Computed values

ZrF4 (β polymorph), (-111) surface, reaction ZrBr4* → Zr vacancy + ZrBr4(g) at a top Zr atom (originally bonded to 6 F), 1.80 nm² surface cell | r2SCAN+rVV10 (remark: not checked against measurements; a state may be metastable) | energy required for desorption of the etch product: 1.26 eV
fluorinated m-HfO2(-111) with 18.3 F/nm², reaction Hf(HCOO)* + 3 F* → Hf vacancy + HfF3(HCOO)(g) at a top Hf atom (originally bonded to 6 F; already out on the surface, 6.3 Å from its lattice site), reconstructed surface, 1.31 nm² cell | rev-vdW-DF2//r2SCAN+rVV10 (remark: not checked against measurements; includes a rearrangement of the surface; the surface has many rebuilt forms, and lower ones may exist; the surface is metastable, as it has a lower form) | energy required for desorption of the etch product: 2.28 eV